Computed values

At the r2SCAN level, Zr4Si3Sb5 in P-42m shows a computed band gap of 0.00 eV.
According to HSE06, Tm2AlTe in Cmcm (remark: 4f levels left out) has a computed band gap of 0.00 eV.